Calculated properties

According to LAK on r2SCAN geometries, an O atom (bonded to 3 In and 1 Ga at 1.84 to 2.19 Å) in a-InGaZnO4 (cooling rate 3 K/ps) (melt-quench model no. 3, without defects) (remark: such values missed their lab check; a learned potential made the glass) has a nuclear quadrupole coupling constant C_Q of ¹⁷O of 1.83 MHz.
According to HSE06 on r2SCAN geometries, an O atom (bonded to 1 Ga and 3 Zn; 2.43 Å from the defect) at an O vacancy holding one H (charge -1; as H on metal; the missing O was bonded to 1 In and 3 Zn; nearest metals Ga at 1.5 Å, In at 1.8 Å, Zn at 2.5 Å, Zn at 2.6 Å and Zn at 3.3 Å) in amorphous 1:1:4 indium-gallium-zinc oxide (remark: such values missed their lab check; a learned potential made the glass; metals trap two of the electrons, and in HSE06 such forms are almost never as stable as charge +1) has a nuclear quadrupole coupling constant C_Q of ¹⁷O of 1.31 MHz.
According to HSE06 on r2SCAN geometries, an O atom (bonded to 2 In and 2 Zn; 3.60 Å from the defect) at interstitial H (charge -1; as H on metal; nearest metals Ga at 1.6 Å, In at 2.2 Å, Zn at 3.2 Å, Zn at 3.3 Å and Zn at 3.3 Å) in amorphous 3:1:2 indium-gallium-zinc oxide (remark: such values missed their lab check; a learned potential made the glass; usually not the lowest form at this charge) has a nuclear quadrupole coupling constant C_Q of ¹⁷O of 2.80 MHz.
At the HSE06 on r2SCAN geometries level, an O atom (neighbours Zn at 1.90 Å (which has 3 O), Ga at 1.93 Å (4 O), Zn at 1.95 Å (4 O), Zn at 2.21 Å (4 O); 2.63 Å from the defect) at an O vacancy holding one H (charge +1; as H on metal; the missing O was bonded to 1 Ga and 3 Zn; nearest metals Ga at 1.7 Å, Zn at 2.1 Å, Zn at 2.4 Å, Zn at 2.8 Å and Zn at 3.3 Å) in amorphous 1:3:6 indium-gallium-zinc oxide (remark: such values missed their lab check; a learned potential made the glass) shows a nuclear quadrupole coupling constant C_Q of ¹⁷O of 3.93 MHz and an EFG asymmetry parameter η of 0.37.